formula; system; theory; remark; ¹⁷O QCC (C_Q) [MHz]
amorphous InGaZnO4 (cooled at 270 K/ps); O atom (bonded to 1 In, 1 Ga and 1 Zn at 1.87 to 2.14 Å), defect-free, quenched sample 7; r2SCAN with semicore states; "such values missed their lab check; a learned potential made the glass"; 3.30